Computed values

Within LAK on r2SCAN geometries, a Zn atom (bonded to 4 O; 3.12 Å from the defect) at an O vacancy holding two H (charge 0; as two H on metals; the missing O was bonded to 2 In and 2 Zn; nearest metals In at 2.1 Å, Zn at 2.2 Å, Zn at 2.3 Å, In at 2.3 Å and Zn at 3.3 Å) in amorphous In-Zn oxide (In:Zn = 2:1) (remark: such values missed their lab check; a learned potential made the glass) is found to have a quadrupole coupling C_Q of ⁶⁷Zn of -22.3 MHz. The band of the rock of CH3 bonded to Si (the 2nd highest in wavenumber of 3 such; 2 modes per cell) at the reacting site after the step Si-H* + SiMe3(NMe2) → Si-SiMe3* + HNMe2 on 4H-SiC(0001), with one H on each top Si atom (1.0 nm² cell) was studied in rev-vdW-DF2 (remark: the product may have lower forms), where its harmonic wavenumber (intensity-weighted mean) equals 746 cm-1. Within rev-vdW-DF2, the NbSi$_{2}$(10$\bar{1}$2) slab with one W atom substituted at the Nb site 1.2 Å below its Si-terminated surface is found to have a height of W above the clean surface's top atoms of -1.31 Å, a displacement of W from the lattice site of 0.13 Å, a distance from W to the nearest Si of 2.52 Å, a Bader charge of W of 0.14 e and a largest displacement of a host atom of 0.13 Å. Within r2SCAN, In on Al's site in wurtzite AlN (P63mc) (neutral) is found to have an on-site force constant of In (softest direction) of 19.2 eV/Å², an on-site force constant of In (intermediate direction) of 21.4 eV/Å² and an on-site force constant of In (stiffest direction) of 21.4 eV/Å². Within ωB97M-V//ωB97X-D3(BJ), the gas-phase N-loss channel [NCO]⁺ → [CO]⁺ + N (parent molecule: the neutral radical of the isocyanato ligand) (remark: not checked against measurements; unsure, as CCSD(T) disagrees) is found to have a dissociation energy at 0 K of 5.05 eV. The reaction Hf* + 4 F* + 2 SiBr4(g) → Hf vacancy + HfF2Br2(g) + 2 SiFBr3(g) at a top Hf atom (originally bonded to 6 F) on HfOF$_{2}$ (amorphous) (surface unit cell of 1.39 nm²) was studied in HSE06-D3(BJ)//r2SCAN+rVV10 (remark: r2SCAN+rVV10 missed its lab check on which materials etch; one site of one small amorphous model), where its overall reaction energy per atom removed equals 1.95 eV. Al (Fm-3m) (in uniaxial strain normal to (110), lateral lattice held) was studied in r2SCAN (remark: past the first instability in r2SCAN), where its true tensile stress (at 18% tensile strain) equals 11.4 GPa, its true tensile stress (at 21% tensile strain) equals 11.7 GPa, its true tensile stress (at 24% tensile strain) equals 11.9 GPa, its true tensile stress (at 27% tensile strain) equals 12.0 GPa, its true tensile stress (at 30% tensile strain) equals 12.0 GPa and its true tensile stress (at 33% tensile strain) equals 11.9 GPa. Within r2SCAN, amorphous Ta$_{2}$N with one Ta atom replaced by Ir (site average) (remark: a learned potential made the glass) is found to have a Bader charge of Ir of -0.56 e, a Bader volume of Ir of 19.1 Å³, a magnetic moment of Ir of 0.0 μB and a distance from Ir to its nearest atom of 2.09 Å. hexafluoroacetylacetone (enol) adsorbed on Si(111), with one H on each top Si atom (adsorbed without dissociation, 0.87/nm²) was studied in HSE06-D3//r2SCAN+rVV10 (remark: not checked against measurements; at best metastable, as a reacted form is lower in r2SCAN+rVV10), where its adsorption energy (negative if bound) equals -0.39 eV. polar orthorhombic Hf$_{0.5}$Zr$_{0.5}$O$_{2}$ (space group Pca2₁) (biaxially strained (-1%) (111) film, single Hf$_{16}$Zr$_{16}$O$_{64}$ SQS, coherent polarization reversal by exchange of the polar and nonpolar spacer layers) was studied in HSE06 on r2SCAN+rVV10 geometries, where its calculated band gap (at the transition state) equals 6.04 eV. Within PBEsol on r2SCAN geometries, Ga diffusion via vacancies in ScAl$_{3}$ (Pm$\bar{3}$m, No. 221) (Al sublattice, paired with V_Al, rich limits at the elemental references or the onset of spontaneous vacancy formation, other compounds not considered) (remark: the same calculation in r2SCAN missed its lab check; diffusion in real samples may be far faster) is found to have an activation energy of diffusion with equilibrium vacancies (Al-rich) of 2.55 eV and an activation energy of diffusion with equilibrium vacancies (Sc-rich) of 1.92 eV. an interlayer of fluorine (7.8 atoms/nm²) sandwiched between two (001) surfaces of B20-type CoSi (bottom layer named first, in-plane close-packed directions parallel) was studied in r2SCAN (remark: this method missed its lab check; an idealized interface; the parted faces rebuild), where its work of separation (at the weakest cut) equals 0.68 J/m².